We ran r²SCAN+rVV10 on CF$_2$ on the Ti-ended clean TiN(111) slab (coverage 1.08 per nm², intact) (remark: the slab's magnetism is unchecked; the slab's magnetism is probably much exaggerated; at best metastable, as a reacted form is lower in r2SCAN+rVV10) and found that its net Bader charge of the adsorbate is -1.25 e, its adsorbate-induced work function change is -0.03 eV and its unsigned net spin moment of the adsorbate by Hirshfeld population analysis is 0.14 μ_B.
We ran r²SCAN+rVV10 on Ru(acac)3 adsorbed on bare Ru(0001) (coverage 0.63 per nm², intact) (remark: partly dissociated, with a bond stretched by over 18%) and found that its net Bader charge of the adsorbate is -1.38 e, its adsorbate-induced work function change is -1.59 eV and its unsigned net spin moment of the adsorbate by Hirshfeld population analysis is 0.00 μ_B.
We ran rev-vdW-DF2 on the CH$_2$CC adsorbate on Mo(321) and found that its net Bader charge of the adsorbate is -1.45 e, its work function change upon adsorption at one adsorbate per 1.11 nm² is 0.00 eV and its highest harmonic wavenumber of the adsorbate is 3023 cm⁻¹.
When N2O adsorbed on hydroxylated monoclinic HfO2(-111), with 2.3 terminal OH, 2.3 bridging OH and 2.3 H2O per nm² (coverage 0.76 per nm², intact) is calculated with r²SCAN+rVV10, the net Bader charge of the adsorbate is -0.01 e and the vacuum-level change caused by the adsorbate is -0.18 eV.
We ran r²SCAN+rVV10 on NbCl$_5$ on clean RuAl(110) (coverage 1.00 per nm², intact) (remark: at best metastable, as a reacted form is lower in r2SCAN+rVV10) and found that its net Bader charge of the adsorbate is -0.86 e and its adsorbate-induced work function change is 0.89 eV.
We ran r²SCAN+rVV10 on HfCp2Cl2 adsorbed on Si(100)-(2×1), with one H on each dimer atom (coverage 0.85 per nm², intact) and found that its net Bader charge of the adsorbate is -0.02 e and its vacuum-level change caused by the adsorbate is -0.26 eV.
We ran r²SCAN+rVV10 on TiCl$_4$ adsorption on fluorinated β-Ga$_2$O$_3$(010) (2.9 F_t and 8.7 F_br per nm²) (coverage 0.73 per nm², intact) (remark: the surface is metastable, as it has a lower form) and found that its net Bader charge of the adsorbate is 0.15 e and its vacuum-level change caused by the adsorbate is -0.51 eV.
We ran r²SCAN+rVV10 on AlMe3 adsorbed on α-quartz SiO2(10-10) with 7.6 vicinal silanols per nm² (coverage 0.76 per nm², intact) and found that its net Bader charge of the adsorbate is 0.06 e and its vacuum-level change caused by the adsorbate is 0.22 eV.
When the CHCHC(O)CHCCHC adsorbate on Ni(111) is calculated with rev-vdW-DF2, the net Bader charge of the adsorbate is -1.42 e, the work function change upon adsorption at one adsorbate per 0.85 nm² is -0.63 eV and the highest harmonic wavenumber of the adsorbate is 3029 cm⁻¹.
When the SiHCl$_3$/CoSi$_2$(111) adsorption system, bare substrate with Si-Co-Si trilayer termination (coverage 0.91 per nm², intact) is calculated with r²SCAN+rVV10 (remark: at best metastable, as a reacted form is lower in r2SCAN+rVV10), the net Bader charge of the adsorbate is -0.04 e and the adsorbate-induced work function change is -0.34 eV.
When COS adsorbed on bare Ir(111) (coverage 0.98 per nm², intact) is calculated with r²SCAN+rVV10 (remark: at best metastable, as a reacted form is lower in r2SCAN+rVV10), the net Bader charge of the adsorbate is -0.33 e and the adsorbate-induced work function change is -0.23 eV.
We ran rev-vdW-DF2 on CH$_3$(ads) on Rh(111) with an initial acetylacetonate coverage of 1.9 per nm² (1.57 nm² cell, acac: acetylacetonate) and found that its net Bader charge of the adsorbate is -0.12 e, its change in work function due to adsorption is -0.02 eV and its highest harmonic wavenumber of the adsorbate is 3022 cm⁻¹.